Calculated properties

When a (100)-oriented surface of yttrium germanide (YGe3) (space group Cmcm, no. 63) (slab thickness = 8.0 Å) is calculated with r²SCAN (remark: doubtful), the density of states within about 0.2 eV of the Fermi level is 0.556 states/eV per atom.